silicon (100)-(2×1) with coadsorbed OH and H (one of each per dimer, non-alternating along the row) after replacement of OH with fluorine to a coverage of 3.4 × 10¹⁴ atoms/cm², recoil ejection of SiF from the surface, 8.666 eV center-of-mass recoil of SiF along the outward normal, with its Si atom 1.51 Å below the highest atom and 3 Si-Si bonds to the substrate, cell area 1.18 nm², T = 0 K, one trajectory; r2SCAN molecular dynamics; mag. moment on the SiF (atomic spheres, 8.8 fs): 0.00 Bohr magnetons; mag. moment on the SiF (atomic spheres, 19.3 fs): 0.00 Bohr magnetons; mag. moment on the SiF (atomic spheres, 29.8 fs): 0.00 Bohr magnetons; mag. moment on the SiF (atomic spheres, 44.8 fs): 0.00 Bohr magnetons; mag. moment on the SiF (atomic spheres, 61.3 fs): 0.00 Bohr magnetons; mag. moment on the SiF (atomic spheres, 79.3 fs): 0.00 Bohr magnetons